Simulation summary

Task: estimate the LAK on r2SCAN+rVV10 geometries result for iodine-doped 2H-WS2 (P63/mmc) at a doping level of 7.7×10²⁰ atoms/cm³ (2.08% S-site substitution) (non-SOC calculation, bulk layered phase, ordered array of charge-neutral dopants, undoped lattice constants from r2SCAN+rVV10) (remark: not checked against measurements; its carriers are neither clearly free nor bound).
Answer: energy of the conduction valley at 0.25 of the way from K to H relative to the band edge (undoped host) 0.163 eV and change on doping in the energy of the conduction valley at 0.25 of the way from K to H relative to the band edge 0.117 eV

Task: estimate the HSE06 on r2SCAN+rVV10 geometries result for 2H-WSe2 (space group P63/mmc) doped with 2.0×10²¹ cm⁻³ antimony occupying 6.25% of the selenium sites (non-SOC calculation, bulk layered phase, ordered array of charge-neutral dopants, undoped lattice constants from r2SCAN+rVV10) (remark: not checked against measurements).
Answer: energy of the conduction valley at 0.25 of the way from K to H relative to the band edge (undoped host) 0.259 eV, change on doping in the energy of the conduction valley at 0.25 of the way from K to H relative to the band edge 0.061 eV and depth of the valence valley at K below the valence band edge (undoped host) 0.192 eV